DFT results

Task: estimate the r2SCAN+rVV10 result for a (011) slab of Ba$_{3}$SiO (space group Imma) (outermost layer half a layer of Ba, subsurface O, from the bulk band edges).
Answer: ionisation energy 2.10 eV

Task: estimate the HSE06 result for the (001) surface of La3CuO6 (space group P2/m) (ending in half a plane of LaO2 over La, from the bulk band edges).
Answer: ionisation energy 6.07 eV

Task: estimate the r2SCAN+rVV10 result for a (101) slab of ZrP$_{2}$S$_{8}$ (space group P-4n2) (outermost layer half a layer of S, subsurface S, from the bulk band edges).
Answer: ionisation energy 6.12 eV

Q: What does HSE06 give for a (10-11) slab of BiKSe$_{2}$ (space group R-3m) (outermost layer half a layer of K, subsurface Se, from the bulk band edges)?
A: The ionisation energy is 4.66 eV.

Q: What does r2SCAN give for a (001) slab of CuSmSrS$_{3}$ (space group Pnma) (outermost layer half a layer of Sr, subsurface S, from the bulk band edges) (remark: 4f levels left out)?
A: The ionisation energy is 2.51 eV.

Task: estimate the HSE06 result for a (201) slab of In$_{2}$GeS$_{4}$ (space group C2/m) (outermost layer S, subsurface S and In, from the bulk band edges).
Answer: ionisation energy 5.43 eV

Q: What does HSE06 give for a (001) slab of C$_{4}$H$_{12}$CaO$_{10}$ (space group P-1) (outermost layer half a layer of O, subsurface 2 H, from the bulk band edges)?
A: The ionisation energy is 8.04 eV.

Q: What does HSE06 give for a (001) slab of Ca$_{2}$BN$_{2}$F (space group Pnma) (outermost layer Ca, subsurface N, from the bulk band edges)?
A: The ionisation energy is 5.59 eV.

Q: What does r2SCAN give for a (001) slab of β-lithium orthotantalate (outermost layer Li$_{3}$TaO$_{4}$, subsurface Li$_{3}$TaO$_{4}$, from the bulk band edges)?
A: The ionisation energy is 7.01 eV.

Task: estimate the r2SCAN result for a (001) slab of Re$_{3}$MgLa$_{5}$O$_{16}$ (space group P-1) (outermost layer half a layer of La, subsurface O, from the bulk band edges).
Answer: ionisation energy 4.18 eV

Task: estimate the r2SCAN+U result for the (010) surface of NiMnIn2O6 (space group P21/c) (ending in O over O and InO, from the bulk band edges).
Answer: ionisation energy 6.51 eV

Q: What does HSE06 give for a (001) slab of B$_{2}$AsP (space group P-4m2) (outermost layer half a layer of As, subsurface B, from the bulk band edges)?
A: The ionisation energy is 5.74 eV.